Simulation summary

Compound & Case & Method & Remark & Orders of magnitude by which uptake on W(110) is faster than on SiO$_2$ at 150 °C & Orders of magnitude by which uptake on W(110) is faster than on SiO$_2$ at 250 °C \\
\hline
bare W(110) surface relative to amorphous SiO$_2$ with 4.1 OH nm⁻² & initial uptake of (cyclopentadienyl)tris(dimethylamido)hafnium after the inhibitor trichloro(propyl)silane (100 Pa; a full layer wherever it stays), precursor at 10 Pa & transition-state theory on rev-vdW-DF2//r2SCAN+rVV10 (no better than guessing on published processes) & this method missed its lab check on sticking probabilities; first steps on ideal surfaces, not a film's selectivity; one patch of a glass that a learned potential made; the slab has a lower form; this approach missed its lab check on selectivity; uptake on W(110) is rough & -7.0 & -7.8 \\